Crystal; Symmetry; Case; Theory; Cleavage energy [J/m²]
ordered MoS0.5Se1.5; No. 10; free-standing 2D crystal, 2-layer slab; PET-MAD-S 1.6+D3(BJ) (machine-learned potential); 0.45